Simulation summary

Rb4AgCl6 (P4/mnc) by r2SCAN+rVV10 -> electrons per atom (filled shells, Rb 4p) 6.0, band centre from the valence band top (filled shells, Rb 4p) -9.07 eV, electrons per atom (filled shells, Ag 4d) 9.5, band centre from the valence band top (filled shells, Ag 4d) -2.99 eV, electrons per atom (filled shells, Cl 3p) 5.7, band centre from the valence band top (filled shells, Cl 3p) -1.51 eV
Ta4Nb3Mo2 (P-1) by r²SCAN -> electrons per atom (filled shells, Ta 5d) 3.9, band centre from the Fermi level (filled shells, Ta 5d) -1.88 eV, electrons per atom (filled shells, Nb 4d) 4.3, band centre from the Fermi level (filled shells, Nb 4d) -1.83 eV, electrons per atom (filled shells, Mo 4d) 5.3, band centre from the Fermi level (filled shells, Mo 4d) -1.99 eV
Ti13S24 (P-1) by r²SCAN -> electrons per atom (filled shells, Ti 3d) 2.7, electrons per atom (filled shells, S 3p) 4.6, band centre from the Fermi level (filled shells, S 3p) -3.55 eV
Sr2Au3Ga4Si (P-4m2) by r²SCAN -> electrons per atom (filled shells, Au 5d) 9.6, band centre from the Fermi level (filled shells, Au 5d) -5.18 eV, electrons per atom (filled shells, Ga 4s) 1.4, band centre from the Fermi level (filled shells, Ga 4s) -6.40 eV, electrons per atom (filled shells, Ga 4p) 2.5, band centre from the Fermi level (filled shells, Ga 4p) -3.18 eV
Tl4PbCdO8 (R3m) by r²SCAN -> electrons per atom (filled shells, Tl 6s) 1.0, band centre from the Fermi level (filled shells, Tl 6s) -6.46 eV, electrons per atom (filled shells, Tl 6p) 0.7, band centre from the Fermi level (filled shells, Tl 6p) -4.61 eV, electrons per atom (filled shells, Pb 6s) 1.1, band centre from the Fermi level (filled shells, Pb 6s) -8.76 eV
Rb2MnSc2S6 (C2/m) by r²SCAN -> electrons per atom (filled shells, Rb 4p) 6.0, band centre from the valence band top (filled shells, Rb 4p) -10.94 eV, electrons per atom (filled shells, Mn 3d) 5.3, band centre from the valence band top (filled shells, Mn 3d) -3.36 eV, electrons per atom (filled shells, Sc 3d) 1.6, electrons per atom (filled shells, S 3p) 4.9
Ta3Mo8 (C2/m) by r²SCAN -> electrons per atom (filled shells, Ta 5d) 3.9, band centre from the Fermi level (filled shells, Ta 5d) -2.47 eV, electrons per atom (filled shells, Mo 4d) 5.2, band centre from the Fermi level (filled shells, Mo 4d) -2.55 eV
YTaPd6 (P4/mmm) by r²SCAN -> electrons per atom (filled shells, Y 4d) 2.0, band centre from the Fermi level (filled shells, Y 4d) -3.78 eV, electrons per atom (filled shells, Ta 5d) 3.6, band centre from the Fermi level (filled shells, Ta 5d) -4.12 eV, electrons per atom (filled shells, Pd 4d) 9.3, band centre from the Fermi level (filled shells, Pd 4d) -4.03 eV
Np2I8Br (P1) by r2SCAN+rVV10 -> electrons per atom (filled shells, Np 6d) 2.3, electrons per atom (filled shells, Np 5f) 4.0, band centre from the valence band top (filled shells, Np 5f) -1.23 eV, electrons per atom (filled shells, I 5p) 5.1, band centre from the valence band top (filled shells, I 5p) -1.81 eV, electrons per atom (filled shells, Br 4p) 5.3
In2SbAs (I-42d) by r2SCAN+rVV10 -> electrons per atom (filled shells, In 5s) 1.1, band centre from the valence band top (filled shells, In 5s) -5.89 eV, electrons per atom (filled shells, In 5p) 1.8, electrons per atom (filled shells, Sb 5s) 1.5, band centre from the valence band top (filled shells, Sb 5s) -9.20 eV, electrons per atom (filled shells, Sb 5p) 3.5
Ca3Cu6Zn2 (Im-3m) by r²SCAN -> electrons per atom (filled shells, Cu 3d) 9.8, band centre from the Fermi level (filled shells, Cu 3d) -3.16 eV, electrons per atom (filled shells, Zn 3d) 10, band centre from the Fermi level (filled shells, Zn 3d) -7.51 eV
K2NaCo(NO2)6 (Fm-3) by r2SCAN+U -> electrons per atom (filled shells, K 3p) 6.0, band centre from the valence band top (filled shells, K 3p) -11.68 eV, electrons per atom (filled shells, Co 3d) 7.5, band centre from the valence band top (filled shells, Co 3d) -1.96 eV, electrons per atom (filled shells, N 2p) 2.6, band centre from the valence band top (filled shells, N 2p) -7.12 eV
RbTaOBr4 (C2) by r2SCAN+rVV10 -> electrons per atom (filled shells, Rb 4p) 6.0, band centre from the valence band top (filled shells, Rb 4p) -9.17 eV, electrons per atom (filled shells, Ta 5d) 2.7, band centre from the valence band top (filled shells, Ta 5d) -3.04 eV, electrons per atom (filled shells, O 2p) 4.8, band centre from the valence band top (filled shells, O 2p) -3.09 eV
CaAg2Au4Ga (R-3m) by r²SCAN -> electrons per atom (filled shells, Ga 4p) 2.6, band centre from the Fermi level (filled shells, Ga 4p) -3.89 eV
Y5MgZn6 (Immm) by r²SCAN -> electrons per atom (filled shells, Y 4d) 2.6, band centre from the Fermi level (filled shells, Y 4d) -1.77 eV, electrons per atom (filled shells, Zn 3d) 9.9, band centre from the Fermi level (filled shells, Zn 3d) -7.24 eV
HfTi2AgN (P4/mmm) by r²SCAN -> electrons per atom (filled shells, N 2p) 4.2, band centre from the Fermi level (filled shells, N 2p) -5.38 eV
Ba4CaSe5 (R-3m) by r2SCAN+rVV10 -> electrons per atom (filled shells, Ba 5p) 6.0, band centre from the valence band top (filled shells, Ba 5p) -11.98 eV, electrons per atom (filled shells, Se 4p) 5.5, band centre from the valence band top (filled shells, Se 4p) -1.01 eV
MgFe2Rh3 (P4/mmm) by r²SCAN -> electrons per atom (filled shells, Fe 3d) 6.4, band centre from the Fermi level (filled shells, Fe 3d) -4.04 eV, electrons per atom (filled shells, Rh 4d) 8.5, band centre from the Fermi level (filled shells, Rh 4d) -2.81 eV
NiZn5 (Amm2) by r²SCAN -> electrons per atom (filled shells, Ni 3d) 9.1, band centre from the Fermi level (filled shells, Ni 3d) -1.73 eV, electrons per atom (filled shells, Zn 3d) 10, band centre from the Fermi level (filled shells, Zn 3d) -7.88 eV
La3Mg3PdIn2 (P-62m) by r²SCAN -> electrons per atom (filled shells, La 5d) 2.3, band centre from the Fermi level (filled shells, La 5d) -1.39 eV, electrons per atom (filled shells, La 4f) 0.1, band centre from the Fermi level (filled shells, La 4f) -1.08 eV, electrons per atom (filled shells, Pd 4d) 9.4, band centre from the Fermi level (filled shells, Pd 4d) -3.05 eV
PbUO4 (Pbcm) by r²SCAN -> electrons per atom (filled shells, U 5f) 2.5, band centre from the valence band top (filled shells, U 5f) -2.34 eV, electrons per atom (filled shells, O 2p) 4.6, band centre from the valence band top (filled shells, O 2p) -2.67 eV
Ag5Au2Zn5 (C2/m) by r²SCAN -> electrons per atom (filled shells, Ag 4d) 9.9, band centre from the Fermi level (filled shells, Ag 4d) -5.12 eV, electrons per atom (filled shells, Au 5d) 9.8, band centre from the Fermi level (filled shells, Au 5d) -4.93 eV, electrons per atom (filled shells, Zn 3d) 10, band centre from the Fermi level (filled shells, Zn 3d) -7.78 eV
ZnNiTe (R3m) by r2SCAN+rVV10 -> electrons per atom (filled shells, Zn 3d) 10, band centre from the Fermi level (filled shells, Zn 3d) -7.31 eV, electrons per atom (filled shells, Ni 3d) 9.0, band centre from the Fermi level (filled shells, Ni 3d) -1.83 eV, electrons per atom (filled shells, Te 5s) 1.9, band centre from the Fermi level (filled shells, Te 5s) -11.45 eV
ScZrIn2 (Pmmm) by r²SCAN -> electrons per atom (filled shells, Sc 3d) 1.9, band centre from the Fermi level (filled shells, Sc 3d) -1.49 eV, electrons per atom (filled shells, Zr 4d) 3.1, band centre from the Fermi level (filled shells, Zr 4d) -1.59 eV, electrons per atom (filled shells, In 5s) 1.1, band centre from the Fermi level (filled shells, In 5s) -6.06 eV
Sn2Ge4Te7 (R-3m) by r2SCAN+rVV10 -> electrons per atom (filled shells, Sn 5s) 1.7, band centre from the Fermi level (filled shells, Sn 5s) -6.60 eV, electrons per atom (filled shells, Sn 5p) 2.2, electrons per atom (filled shells, Ge 4s) 1.8, band centre from the Fermi level (filled shells, Ge 4s) -7.42 eV, electrons per atom (filled shells, Ge 4p) 2.3
Nd2Fe2O3Se2 (I4/mmm) by r²SCAN -> electrons per atom (filled shells, Nd 5d) 1.3, band centre from the valence band top (filled shells, Nd 5d) -4.13 eV, electrons per atom (filled shells, Fe 3d) 6.3, band centre from the valence band top (filled shells, Fe 3d) -3.12 eV, electrons per atom (filled shells, O 2p) 4.9, band centre from the valence band top (filled shells, O 2p) -4.18 eV
CdZnO2 (Cm) by r²SCAN -> electrons per atom (filled shells, Cd 4d) 9.9, band centre from the valence band top (filled shells, Cd 4d) -6.96 eV, electrons per atom (filled shells, Zn 3d) 9.9, band centre from the valence band top (filled shells, Zn 3d) -4.67 eV, electrons per atom (filled shells, O 2p) 5.3, band centre from the valence band top (filled shells, O 2p) -2.53 eV
Co5Ni4Ir (P1) by r²SCAN -> electrons per atom (filled shells, Co 3d) 7.7, band centre from the Fermi level (filled shells, Co 3d) -2.92 eV, electrons per atom (filled shells, Ni 3d) 8.8, band centre from the Fermi level (filled shells, Ni 3d) -2.41 eV, electrons per atom (filled shells, Ir 5d) 8.1, band centre from the Fermi level (filled shells, Ir 5d) -3.74 eV
LaIrZn2 (R3m) by r²SCAN -> electrons per atom (filled shells, La 5d) 2.4, band centre from the Fermi level (filled shells, La 5d) -2.45 eV, electrons per atom (filled shells, La 4f) 0.2, band centre from the Fermi level (filled shells, La 4f) -1.71 eV, electrons per atom (filled shells, Ir 5d) 8.4, band centre from the Fermi level (filled shells, Ir 5d) -2.44 eV
LaCoSeO6 (P312) by r2SCAN+U -> electrons per atom (filled shells, Se 4p) 1.4, band centre from the valence band top (filled shells, Se 4p) -6.66 eV, electrons per atom (filled shells, O 2p) 4.8, band centre from the valence band top (filled shells, O 2p) -3.01 eV
TlAsCl4 (P2_1/c) by r2SCAN+rVV10 -> electrons per atom (filled shells, Cl 3p) 5.3, band centre from the valence band top (filled shells, Cl 3p) -2.24 eV
ZnMnTi2O6 (R3) by r2SCAN+U -> electrons per atom (filled shells, Zn 3d) 9.9, band centre from the valence band top (filled shells, Zn 3d) -5.45 eV, electrons per atom (filled shells, Mn 3d) 5.1, band centre from the valence band top (filled shells, Mn 3d) -2.30 eV, electrons per atom (filled shells, Ti 3d) 1.9, band centre from the valence band top (filled shells, Ti 3d) -4.16 eV